Calculated properties

| crystal | space group | system | method | remark | result |
|---|---|---|---|---|---|
| bare NiSi(010), in the setting Pnma, whose b is the shortest axis | - | surface Ni atom (bonded to 4 Si, and to C and Al of the adsorbate; 0.4 Å above the adsorbate-free surface's top heavy atom) beside intact adsorbed AlEt3, coverage 0.89 per nm² | RPBE ΔSCF on r2SCAN+rVV10 geometries | its lab check passed, but had no case like this; the thin slab distorts; the surface is metastable, as it has a lower form; at best metastable, as a reacted form is lower | core-level Ni 2p3/2 binding-energy shift (relative to the substrate's own line) -0.51 eV |
| Cl2 adsorbed on H-terminated 4H-SiC(0001), with one H on each top Si atom | - | intact molecule, surface coverage 1.02 nm^-2 | r2SCAN+rVV10 | not checked against measurements | adsorption energy (negative if bound) -0.17 eV |
| gaseous AlCl(NMe2)⁻ | - | anion of: chloro(dimethylamido)aluminium | ωB97M-V//ωB97X-D3(BJ) | - | ground-state spin multiplicity 1 |
| layered hexagonal GaN doped with 8.33 cat% Gd, held flat | - | lattice-matched in plane to wurtzite (0001), biaxially strained by -2%, one SQS supercell (Ga44Gd4N48) | r2SCAN+rVV10 | - | mean Bader charge of Ga 1.65 e; mean Bader charge of Gd 1.95 e; mean Bader charge of N -1.67 e |
| gas-phase ligand-exchange reaction SiHCl3 + Al(C2H5)3 → SiCl3CH2CH3 + AlH(C2H5)2 | - | - | PW6B95-D3(BJ)//ωB97X-D3(BJ) | not checked against measurements | activation enthalpy at 298 K (from separated reactants, singlet path) 56.7 kJ/mol |
| the first transition state in the aqueous cleavage of the Si-Si bond of Si(OH)-Si at a corner of a ten-atom cage cut from silicon and capped with H, as on a (111) face (a cluster model of silicon) by HF2⁻ | - | 3 further explicit waters, etchant at 1 mol/L, associative path; at this point: Si-F forms | ωB97M-V/SMD//B3LYP-D4 | - | Si-Si Wiberg bond order (bond to the leaving group) 0.94; intrinsic atomic orbital charge on the central Si 0.67 e; intrinsic atomic orbital charge on the leaving Si 0.20 e; Si-F Wiberg bond order (forming bond) 0.19 |
| acetic acid adsorbed on a free monolayer of WS2 | - | coverage 0.72 per nm², intact | r2SCAN+rVV10 | - | shortest nonbonded distance from adsorbate H to surface S 3.00 Å; largest change in C-O bond length on adsorption 0.003 Å; largest change in C-H bond length on adsorption 0.001 Å; largest change in O-H bond length on adsorption 0.001 Å |
| gas-phase reaction MoCl(OiPr)4 → MoCl(OiPr)3 + OiPr | - | - | a collision-limit estimate on PBE0-D3(BJ) | not checked against measurements | log10 of an upper bound on the high-pressure rate constant in s⁻¹ (200 °C) -9.4; log10 of an upper bound on the high-pressure rate constant in s⁻¹ (300 °C) -4.2; log10 of an upper bound on the high-pressure rate constant in s⁻¹ (400 °C) -0.6 |
| the gas-phase oxidative addition Ru(CO)3 + H2O → RuH(OH)(CO)3 | - | - | ωB97X-D3(BJ) | - | O-H distance (broken bond, in the product) 2.99 Å; O-H Mayer bond order (broken bond, in the product) 0.00; Ru-O distance (new bond in the product) 1.96 Å; Ru-O Mayer bond order (new bond in the product) 0.84; Ru-H distance (new bond in the product) 1.55 Å; Ru-H Mayer bond order (new bond in the product) 0.92 |
| cyclo[CCCHCHCH] adsorbed on Al/Rh-terminated RhAl(110) | - | - | rev-vdW-DF2 | - | net Bader charge on the adsorbate -1.46 e; work function change on adsorption (one adsorbate per 1.01 nm²) -0.23 eV; highest harmonic wavenumber of the adsorbate 3135 cm-1 |
| P42/nmc ZrO2 containing 6.25 cation% Si and non-compensating O vacancies on 3.12% of the O sublattice | - | stress-free, Zr30Si2O62 SQS supercell, one configuration | DFT-HSE06 | not checked against measurements | shortest edge of the pseudocubic cell 5.055 Å; middle edge of the pseudocubic cell 5.062 Å; longest edge of the pseudocubic cell 5.171 Å |
| rutile (TiO2) | - | Fe_Ti, charge +2, spin 2, about Cs symmetry, nucleus: O with 3 Ti at 1.91 to 2.01 Å, 4.09 Å from the atom with the most spin, mean of 2 alike | DFT-HSE06 | - | principal ¹⁷O hyperfine value (smallest in size) 0.02 MHz; principal ¹⁷O hyperfine value (middle in size) -0.05 MHz; principal ¹⁷O hyperfine value (largest in size) -2.98 MHz; core-polarization part of the isotropic ¹⁷O hyperfine coupling 0.71 MHz |
| a parallel bilayer of PtS2 on H-MoTe2 midway between AbA BcA and AbA CaB stacking | - | sites lettered from the bottom, anions in capitals, strained to a common lattice | HSE06-D3(BJ) on r2SCAN+rVV10 geometries | not checked against measurements; sensitive to the layer spacing, which this method didn't relax | energy relative to AbA BcA stacking 60.43 meV per unit cell |
| monoclinic HfO2 | P2_1/c | Hf-vacancy-assisted migration of Hf-site Si, path: the lowest for long-range travel along one line, charge -4 | DFT-r2SCAN | not checked against measurements | migration barrier 4.85 eV |
| surface reaction CH3C(CH)OH_ads → CH3C(CH)O_ads + H_ads on single-crystal Ir(211) | - | - | optB88-vdW//rev-vdW-DF2 | the same calculation in rev-vdW-DF2 missed its lab check; the barrier may be too low, as DFT didn't follow the whole path | activation barrier from the adsorbed reactant 0.51 eV |
| a-InGaZnO4 (low density, 5.53 g/cc) | - | In atom (bonded to 5 O; to 6 O without the defect; 2.74 Å from the defect) at interstitial H (charge -1; as H on metal; nearest metals In at 1.7 Å, Zn at 2.7 Å, In at 2.7 Å, Zn at 3.9 Å and Ga at 3.9 Å) | DFT-r2SCAN | not checked against measurements; a learned potential made the glass; usually not the lowest form at this charge; includes a lasting rearrangement of the glass; without the cell's charged background, about 0.2 eV higher per unit of positive charge; with the core hole its sign may differ | initial-state In 1s binding-energy shift (relative to its element's mean in the defect-free film) -0.16 eV; initial-state In 1s binding-energy shift (relative to the same atom without the defect) -0.20 eV |
| interstitial carbon at an asymmetric 86° grain boundary in hexagonal close-packed ruthenium, boundary planes (8 -9 1 5)/(4 -3 -1 -15) | - | position 8 in the MLIP stability order of 84 sites (most stable = 1), coverage of 0.97 solute atoms per nm² | DFT-r2SCAN | - | shortest C-Ru distance 2.01 Å; Bader charge of the C solute -0.89 e; Voronoi volume of the C solute 9.3 Å³ |
| gaseous PtO2⁻ | - | doublet, anion of: platinum dioxide | ωB97X-D3(BJ) | - | Hirshfeld charge on the Pt atom 0.01 e; Hirshfeld charge on each O atom -0.51 e; Hirshfeld spin population on the Pt atom 0.46; Hirshfeld spin population on each O atom 0.27 |
| SiO2 on (111) silicon | - | Si atom (bonded to 3 O at 1.61 to 1.66 Å and 1 Si at 2.55 Å; 1.4 Å from the defect's centre; 2.8 Å into the amorphous SiO2 from the interface) at an O vacancy (charge 0; 3.8 Å into the amorphous SiO2 from the interface) in a stack | DFT-HSE06 | one small model of the interface | intrinsic-atomic-orbital (IAO) charge of Si (ground state) 1.39 e |
| amorphous SiO2 surface with an OH density of 4.1 nm⁻² | - | pentakis(dimethylamido)tantalum adsorbed on a full inhibitor layer of bis(dimethylamino)dimethylsilane (bound by SiMe2(NMe2)2 + H* → SiC4H12N* + C2H7N; 2.1 per nm²), surface cell area 1.45 nm² | transition-state theory on optB88-vdW//r2SCAN+rVV10 | not checked against measurements; one patch of a glass that a learned potential made; the slab has a lower form; with estimated vibrations | Arrhenius activation energy of molecular desorption (250 °C) 1.03 eV; log10 of the rate constant of molecular desorption in s⁻¹ (150 °C) 7.3; log10 of the rate constant of molecular desorption in s⁻¹ (250 °C) 9.7; log10 of the rate constant of molecular desorption in s⁻¹ (350 °C) 11.3 |
| aluminum-doped HfO2 in the polar Pca2_1 phase, Al on 12.5% of cation sites with compensating V_O on 3.12% of O sites | - | biaxially strained (+2%) (001) film, one Hf28Al4O62 special quasi-random supercell, monodomain state, direction 1 the long axis and direction 3 the polar axis, with P measured from fluorite | DFT (LDA) | not checked against measurements; a more distorted form of the stress-free polar phase is lower | elastic constant C44 80 GPa; elastic constant C55 40 GPa; elastic constant C66 83 GPa |
| gas-phase DEA reaction e⁻ + AgO → Ag + O⁻ | - | - | CCSD(T)//ωB97X-D3(BJ) | not checked against measurements | thermochemical threshold energy at 0 K 0.54 eV |
| reaction Mo(N(CH3)2)4(g) + Si2H6(g) → MoSi2(s) + 4 HN(CH3)2(g) + H2(g) | - | - | RPBE//rev-vdW-DF2 | this method missed its lab check, putting depositions too far uphill | electronic reaction energy -3.68 eV; reaction free energy with each gas at 1 bar (200 °C) -5.24 eV; reaction free energy with each gas at 1 bar (300 °C) -5.62 eV; reaction free energy with each gas at 1 bar (400 °C) -5.99 eV |
| reaction CH3CH2CH3* → CH3CH2CH2* + H* on β-Mo2N(001) | - | - | non-spin-polarized r2SCAN+rVV10//rev-vdW-DF2 in VASP | the same calculation in rev-vdW-DF2 missed its lab check; these minima needn't be the lowest | forward barrier from the local minimum just before the transition state 0.762 eV; reverse barrier from the local minimum just after the transition state 0.765 eV |
| an N dangling bond (backed by three Ga) near the interface of Si3N4 on the polar faces of GaN | - | 1.0 Å into the GaN from interface 2, the N face, (000-1), of GaN against Si3N4, total charge 0, reaction: among the atoms of N• + H2, a step that breaks N-Si and forms N-H and Si-N | DFT-r2SCAN | one path at one site in one model; a more direct path may be much lower; not checked against measurements | energy of the transition state relative to the neutral dangling bond alone and H2 in the gas 0.74 eV |
| Si–Ge bond cleavage in SiH2F-GeH3 (a cluster model of SiGe) by HF2⁻ in aqueous solution | - | 1 M etchant, 3 more waters treated explicitly, associative channel | PBE0-D3(BJ)/SMD//B3LYP-D4 | this method missed its lab check; in ωB97M-V/SMD it lies below a neighboring minimum, so is no barrier from that side | Gibbs energy of the fourth transition state relative to the separated reactants (2 H transfers, 25 °C) 26.2 kJ/mol |
| amorphous In-Ga-O with In:Ga = 3:1 | - | O atom (neighbours Ga at 2.01 Å (which has 5 O), In at 2.18 Å (6 O), In at 2.18 Å (5 O), In at 2.19 Å (6 O); 3.07 Å from the defect) at an O vacancy (charge +2; the missing O was bonded to 3 In and 1 Ga; nearest metals Ga at 1.9 Å, In at 2.3 Å, In at 2.5 Å, In at 2.5 Å and In at 3.4 Å), broadening = 1 eV, energy calibrated to expt. ZnO peak | LAK with a full core hole on r2SCAN geometries | such values missed their lab check; a learned potential made the glass; includes a lasting rearrangement of the glass | onset of the O K-edge absorption (where the cross-section reaches 0.25 Mb) 531.95 eV; centroid of the O K-edge absorption (over 528 to 548 eV) 538.51 eV; peak energy of the O K-edge absorption (1st of 2 peaks) 533.9 eV; peak energy of the O K-edge absorption (2nd of 2 peaks) 538.6 eV |
| amorphous In-Zn-O with In:Zn = 1:3 | - | O atom (bonded to 1 In and 3 Zn; 2.49 Å from the defect) at interstitial H (charge -1; as H on metal; nearest metals Zn at 1.6 Å, Zn at 1.8 Å, Zn at 1.8 Å, Zn at 2.5 Å and Zn at 3.3 Å) | LAK on r2SCAN geometries | such values missed their lab check; a learned potential made the glass; usually not the lowest form at this charge | quadrupole coupling C_Q of ¹⁷O -3.15 MHz |
| HfO2-covered, indium-terminated InP(001) | - | O atom (bonded to 2 Hf at 2.02 to 2.27 Å and 1 In at 2.17 Å; 1.6 Å into the amorphous HfO2 from the interface) in a stack | DFT-HSE06 | one small model of the interface | intrinsic-atomic-orbital (IAO) charge of O (ground state) -0.81 e |
| Rh(211) with adsorbed CCHC(O)CHCC | - | - | rev-vdW-DF2 | - | net Bader charge on the adsorbate -0.95 e; work function change on adsorption (one adsorbate per 1.07 nm²) 0.55 eV; highest harmonic wavenumber of the adsorbate 3043 cm-1 |
| parallel bilayer of InSe with its upper layer shifted 1/6 of the cell's long diagonal from AbbA AbbA stacking | - | at -4% biaxial strain, sites lettered from the bottom, anions in capitals, AbbA BccB is at 1/3 | r2SCAN+rVV10 | not checked against measurements | energy relative to AbbA BccB stacking 43.79 meV per unit cell; interlayer spacing between the facing atomic planes 3.561 Å; electrostatic potential step (vacuum above minus below) -0.6 mV |
| Mg-doped InP (F-43m, 7.3×10²⁰ cm⁻³, 3.7% of In sites substituted) | - | periodic impurity array (q = 0), undoped r2SCAN+rVV10 latt. params., w/o SOC | TASK on r2SCAN geometries | not checked against measurements | Fermi level below the valence band edge 0.193 eV; Fermi level below the conduction band edge 2.051 eV |